Computed values

When FePt4Pd in P4/mmm (spins up-up-down) is calculated with r2SCAN, the density of states within about 0.4 eV of the Fermi level is 1.117 states/eV per atom, the spin polarisation near the Fermi level is -6.72 % and the largest spin moment on one atom is 3.401 μB.

When Zr₃Ge₄ in Cmcm (+2% biaxial strain in the (100) plane, other dimensions held) is calculated with r2SCAN, the density of states within about 0.4 eV of the Fermi level is 0.408 states/eV per atom, the energy relative to the unstrained cell is 11.58 meV/atom and the mean in-plane stress, positive in tension is 4.868 GPa.

We ran r2SCAN on GaAl2B2Sb5 in R3m (R3m order with 40% unlike pairs) and found that its density of states within about 0.4 eV of the Fermi level is 0.043 states/eV per atom and its energy relative to the R3m order with 20% unlike pairs is 5.723 meV/atom.

We ran PBEsol on HfCrNi₆ in Pmm2 (on the lattice of TaCrNi6) and found that its density of states within about 0.4 eV of the Fermi level is 0.953 states/eV per atom and its largest spin moment on one atom is 1.207 μB.